Q: What does r²SCAN+rVV10 give for GaN with dual cation substitution by Mg (4.17%) and Nb (2.08%) in the layered-hexagonal (h-BN-type) phase, layers held planar (zero stress, one Ga45Mg2NbN48 special quasirandom structure (SQS)) (remark: not checked against measurements)?
A: The energy relative to the wurtzite phase is 431.0 meV per formula unit.

Q: What does ωB97M-V without VV10//ωB97X-D3(BJ) give for gaseous AlMe2 (name: dimethylaluminium) (remark: not checked against measurements)?
A: The mean static electronic polarizability is 10.5 Å³.